Simulation summary

We ran r²SCAN+rVV10 on SrAgAuSnS4 (I-4) and found that its mass density is 5.71 g/cm³, its energy above the convex hull of competing phases is 101 meV/atom, its E_coh is 3.87 eV per atom and its density of states at the Fermi level is 0.04 per eV per atom.

We ran r²SCAN on Cu3S2 (R-3m) and found that its mass density is 5.41 g/cm³, its energy above the convex hull of competing phases is 33 meV/atom, its E_coh is 3.75 eV per atom and its density of states at the Fermi level is 0.56 per eV per atom.

We ran r²SCAN on TiSn2O6 (P42/mnm) and found that its mass density is 6.10 g/cm³, its energy above the convex hull of competing phases is 33 meV/atom and its E_coh is 5.46 eV per atom.

We ran r²SCAN on LiCuMgSiS4 (I-4) and found that its mass density is 2.68 g/cm³, its energy above the convex hull of competing phases is 4 meV/atom and its E_coh is 4.05 eV per atom.

We ran r²SCAN+rVV10 on Sr5Pt2Ag2Sb4Cl2 (R-3m) and found that its mass density is 6.46 g/cm³, its energy above the convex hull of competing phases is 36 meV/atom, its E_coh is 4.13 eV per atom and its density of states at the Fermi level is 0.40 per eV per atom.

We ran r²SCAN on La7Sc (Cmmm) and found that its mass density is 5.86 g/cm³, its E_coh is 3.91 eV per atom and its density of states at the Fermi level is 1.30 per eV per atom.

When NiCuAl3 (P-3m1) is calculated with r²SCAN, the mass density is 4.82 g/cm³, the energy above the convex hull of competing phases is -12 meV/atom, the E_coh is 4.32 eV per atom and the density of states at the Fermi level is 0.18 per eV per atom.

We ran r²SCAN on Nb3Ir5 (P4/mmm) and found that its mass density is 16.78 g/cm³, its energy above the convex hull of competing phases is 42 meV/atom, its E_coh is 7.46 eV per atom and its density of states at the Fermi level is 0.52 per eV per atom.

When Y7Ir6 (R-3m) is calculated with r²SCAN, the mass density is 10.66 g/cm³, the energy above the convex hull of competing phases is -11 meV/atom, the E_coh is 6.38 eV per atom and the density of states at the Fermi level is 0.26 per eV per atom.

When Lu6Os7Ga16 (Fm-3m) is calculated with r²SCAN, the mass density is 11.89 g/cm³, the energy above the convex hull of competing phases is 75 meV/atom, the E_coh is 4.85 eV per atom and the density of states at the Fermi level is 0.42 per eV per atom.

When Mg2CuZn3 (R-3m) is calculated with r²SCAN, the mass density is 5.56 g/cm³, the energy above the convex hull of competing phases is -11 meV/atom, the E_coh is 2.15 eV per atom and the density of states at the Fermi level is 0.22 per eV per atom.

When HfTi2SiC2 (P63/mmc) is calculated with r²SCAN, the mass density is 7.00 g/cm³, the energy above the convex hull of competing phases is 38 meV/atom, the E_coh is 6.86 eV per atom and the density of states at the Fermi level is 0.36 per eV per atom.

We ran r²SCAN on ScReN3 (R3c) (no spin) and found that its mass density is 8.05 g/cm³, its E_coh is 5.96 eV per atom and its density of states at the Fermi level is 0.516 per eV per atom.

When Mg4Cd10SnTe16 (I-42m) is calculated with r²SCAN+rVV10, the mass density is 5.24 g/cm³, the energy above the convex hull of competing phases is 43 meV/atom and the E_coh is 2.64 eV per atom.

We ran r²SCAN+rVV10 on RbCa2AsI2 (P-3m1) and found that its mass density is 3.92 g/cm³, its energy above the convex hull of competing phases is 33 meV/atom and its E_coh is 3.51 eV per atom.

We ran r²SCAN+rVV10 on Na2MnTeO6 (P-31c) and found that its mass density is 4.60 g/cm³, its energy above the convex hull of competing phases is -63 meV/atom and its E_coh is 4.34 eV per atom.

When Rb2SrB3CN2 (C2) is calculated with GGA-PBEsol, the mass density is 2.37 g/cm³, the energy above the convex hull of competing phases is 74 meV/atom and the density of states at the Fermi level is 0.25 per eV per atom.

We ran r²SCAN+rVV10 on LaCuTe2 (Pnma) and found that its mass density is 6.64 g/cm³, its energy above the convex hull of competing phases is 61 meV/atom and its E_coh is 4.51 eV per atom.

We ran r²SCAN+rVV10 on Li3Zn4GaAl2Si10S10 (C2/m) and found that its mass density is 2.81 g/cm³, its energy above the convex hull of competing phases is 42 meV/atom and its E_coh is 4.14 eV per atom.

We ran r²SCAN+rVV10 on W3SbSe5 (Cm) and found that its mass density is 9.40 g/cm³ and its E_coh is 4.99 eV per atom.

When GeTa4O12 (I-4) is calculated with r²SCAN, the mass density is 7.44 g/cm³, the energy above the convex hull of competing phases is 3 meV/atom and the E_coh is 6.97 eV per atom.

We ran rev-vdW-DF2 on Ta6NbPdSe (P4/nmm) and found that its mass density is 14.07 g/cm³, its energy above the convex hull of competing phases is 28 meV/atom and its density of states at the Fermi level is 0.78 per eV per atom.

We ran r²SCAN on V4Mo2C5 (C2/m) and found that its mass density is 6.69 g/cm³, its energy above the convex hull of competing phases is 56 meV/atom, its E_coh is 6.62 eV per atom and its density of states at the Fermi level is 0.52 per eV per atom.

In experiments on Ta3Si (PTi3 type, P42/n), the density is 14.11 g/cm³. When Cr3Si-type Ta3Si is calculated with r²SCAN, the mass density is 14.31 g/cm³, the E_coh is 7.44 eV per atom and the density of states at the Fermi level is 1.154 per eV per atom.